Simulation summary

- Be4HgS5 [R3m]: evGW0@PBEsol calculated band-gap energy 2.15 eV